r2SCAN predicts that Ba3(O2)4 [I4/mmm] has an E_f of -1.67 eV atom⁻¹.
r²SCANh gives La7Cu8RhO16 [P2/m] a calculated electronic band gap of 2.81 eV.
r2SCAN gives the (100) face of orthorhombic TaVMo4 [Cmmm] a surface energy per unit area of 3.01 J/m2.
r2SCAN predicts that CsIn8As7Te2 [P-4m2] has a magnetic moment of 0.00 μ_B/atom.
r²SCAN+rVV10 gives a neutral Al monovacancy in cubic Al4SbAs3 [P-43m] a vacancy-induced change in total magnetic moment of 0.00 μB.
r²SCAN+rVV10 predicts that tetragonal SrBiSe2 [P4/mmm] has a volumetric mass density of 6.41 g/cm³, a cohesive energy of 3.72 eV atom⁻¹ and a D(EF) of 0.403 per eV per atom.
r2SCAN gives tetragonal KHf2Sb2O [P4/mbm] a bulk elastic modulus of 40 GPa.
r2SCAN gives cubic TiNb3Co4Ge4 [P-43m] (remark: the magnetic order is undecided) a max. atomic moment of 0.25 μB, a μ0M of 0.00 T, an absolute DOS spin polarization at EF of 0.00 % and a ferromagnetic stabilization energy relative to the lowest competing magnetic order of -1 meV per magnetic atom.
HSEsol predicts that monoclinic Cu16Zn8Sn8OTe7Se24 [Cm] has a magnetic moment of 0.00 μ_B/atom.
r2SCAN gives HfHg [P4/mmm] a volume of 21.7 Å^3/atom.
HSE06 predicts that monoclinic CuHgBe2InTe5 [P2_1] has an E_f of -0.40 eV atom⁻¹.
r²SCAN+rVV10 predicts that the (001) face of triclinic N2H8ThW6S20Br8Cl6 [P-1] (against: water) (remark: from the mean of two faces 0.6 eV apart) has a semi-local DFT ionization potential (IP) of 5.50 eV and an electron affinity at the semilocal level of 3.06 eV.
r2SCAN predicts that orthorhombic Ti3OsSi3 [Cmcm] has a magnetic moment of 0.00 μ_B/atom.
HSE06 predicts that InPaO4 [C2/c] has a calculated electronic band gap of 4.56 eV.
r2SCAN gives monoclinic NaLaO(SO4) [P2_1/c] a magnetic moment of 0.00 μ_B/atom.
r²SCAN+rVV10 predicts that cubic ytterbium(II) telluride [Fm-3m] has a magnetic moment of 0.00 μ_B/atom.